First-principles data

With r2SCANh, we obtain for Hg2Te2O7 (space group Imm2) a calculated least direct gap of 1.54 eV, a calculated band gap with spin-orbit coupling of 1.32 eV, a density of 8.56 g/cm³ and an energy above competing phases of 91 meV/atom. Calculations on MgSO4 (space group I-4) with DFT-HSE06 yield a calculated least direct gap of 7.48 eV. Calculations on MgMoO3(SeO3) (space group P21) with DFT-HSE06 yield a calculated least direct gap of 4.67 eV. Calculations on potassium hexabromoplatinate(IV) (space group P21/c) with DFT-HSE06 yield a calculated least direct gap of 2.38 eV.